With DFT-PBEsol, we obtain for PdPt₂Pb₂ [R3̄m, rhombohedral] a wavenumber of the lowest-lying optical phonon at the Brillouin zone centre (negative if imaginary) of 73.62 cm⁻¹. With DFT-HSE06, we obtain for ZrRh₂Cu [P4/mmm, tetragonal] a wavenumber of the lowest-lying optical phonon at the Brillouin zone centre (negative if imaginary) of 141.2 cm⁻¹. Calculations on BSi₂P [I4̄2d, tetragonal] (under 2 GPa) with DFT-PBEsol yield a wavenumber of the lowest-lying optical phonon at the Brillouin zone centre (negative if imaginary) of 192.5 cm⁻¹. With DFT-PBEsol, we obtain for Pt₄S₇Te [R3m, rhombohedral] a wavenumber of the lowest-lying optical phonon at the Brillouin zone centre (negative if imaginary) of 78.84 cm⁻¹. Calculations on Nb₈Ni₃Ru [C2/m, monoclinic] ((001) in-plane biaxial strain of -2%) with PET-OMAD-S (machine-learned potential) yield a wavenumber of the lowest-lying optical phonon at the Brillouin zone centre (negative if imaginary) of 47.34 cm⁻¹. With DFT-PBEsol, we obtain for Pt2NiIn [P4/mmm] a wavenumber of the lowest-lying optical phonon at the Brillouin zone centre (negative if imaginary) of 95.38 cm⁻¹. With PET-OMat-S (machine-learned potential), we obtain for Eu₂Ag₆AlGa₃ [P6̄m2, hexagonal] a wavenumber of the lowest-lying optical phonon at the Brillouin zone centre (negative if imaginary) of 51.55 cm⁻¹. With DFT-HSE06, we obtain for NbIrTiAl [F4̄3m, cubic] (remark: not the ground state) a wavenumber of the lowest-lying optical phonon at the Brillouin zone centre (negative if imaginary) of 169.9 cm⁻¹. With DFT-HSE06, we obtain for In2BNP2 [Cm] a wavenumber of the lowest-lying optical phonon at the Brillouin zone centre (negative if imaginary) of 81.95 cm⁻¹. Calculations on PbGeSi4 [P3m1] with DFT-r2SCAN yield a wavenumber of the lowest-lying optical phonon at the Brillouin zone centre (negative if imaginary) of 29.17 cm⁻¹. Calculations on Cs₂PbSe₂O₈ [R3̄m, rhombohedral] with DFT-r2SCAN yield a wavenumber of the lowest-lying optical phonon at the Brillouin zone centre (negative if imaginary) of -26.70 cm⁻¹, a one-third of the trace of the high-frequency dielectric tensor of 3.114, a n_avg (long-wavelength limit, mean over directions) of 1.765 and a linear birefringence (e-ray index minus o-ray index) of -0.074. Calculations on BeIn₂SnAs₂P₂ [C2, monoclinic] (under 1 GPa) with DFT-HSE06 yield a wavenumber of the lowest-lying optical phonon at the Brillouin zone centre (negative if imaginary) of 75.19 cm⁻¹.